Simulation summary

Within DD-r2SCAN, the antimony–gold complex (Sb_Si–Au_Si) in Si-I (net spin 2 μB at charge 0 and 1 μB at charge -1) (remark: the spin is unsure; such barriers missed their lab check, and real ones can be far lower) is found to have a Marcus activation energy for electron capture by the defect in charge state 0 of 0.08 eV and a non-radiative hole-capture barrier by Marcus theory, starting from charge state -1 of 0.62 eV. Within HSE06, a substitutional selenium impurity at the oxygen site in monoclinic HfO2 (on the O site with 3 Hf neighbours at a mean 2.08 Å, net spin 1 μB at charge +1 and 0 μB at charge 0) (remark: it has rearranged away from the named sites; one charge is never the lowest (negative U); the host also self-traps holes; such barriers missed their lab check, and real ones can be far lower) is found to have a non-radiative hole-capture barrier by Marcus theory, starting from charge state 0 of 0.16 eV.